HSE06 run on V2HfO6 (space group C2/m, monoclinic) (remark: the magnetic order is undecided) finished: ferromagnetic stabilization energy relative to the lowest competing magnetic order = -0.7 meV per magnetic atom
HSE06+D3 run on RuPtP8F24 (space group P-42m, tetragonal) finished: calculated density = 2.91 g cm⁻³
r2SCAN run on FeCo2Ni2 (space group P-4m2) finished: shear modulus G = 99 GPa, elastic modulus (E) = 257 GPa
r2SCAN run on IrNiSb (space group P6_3/mmc, hexagonal) finished: calculated density = 13.85 g cm⁻³, energy above the convex hull of competing phases = 331 meV atom⁻¹, cohesive energy per atom = 4.64 eV per atom, DOS at the Fermi level = 0.74 per eV per atom
r2SCAN+U run on Th2Al6La3CaO18(10-14) surface (space group P321, trigonal) finished: E_vac − EF = 2.81 eV
r2SCAN run on TiHf7ScN11 (space group Cm, monoclinic) finished: calculated density = 10.62 g cm⁻³, energy above the convex hull of competing phases = 43 meV atom⁻¹, cohesive energy per atom = 7.18 eV per atom, DOS at the Fermi level = 0.16 per eV per atom
r2SCAN+rVV10 run on CmSb12As11Te36 (space group Cm, monoclinic) finished: calculated electronic band gap = 0.36 eV
r2SCAN run on ZrCaSr3O6(12-32) surface (space group R-3c, rhombohedral) finished: surface energy γ = 1.13 J/m²
r2SCAN run on K2Cu3AlTe4 (space group C222) finished: volume = 26.8 A^3/atom
r2SCAN run on Ta3Pr3N8(010) surface (space group P2_1/c, monoclinic) finished: surface energy γ = 1.44 J/m²
HSE06 run on AlLiCs2As2 (space group Ibam, orthorhombic) finished: calculated direct gap Eg^dir = 2.26 eV, calculated Eg (with SOC) = 2.13 eV
r2SCAN+rVV10 run on Ca3C16Cl2 (space group R-3m, rhombohedral) finished: calculated density = 2.39 g cm⁻³, energy above the convex hull of competing phases = 54 meV atom⁻¹, cohesive energy per atom = 6.75 eV per atom, DOS at the Fermi level = 0.16 per eV per atom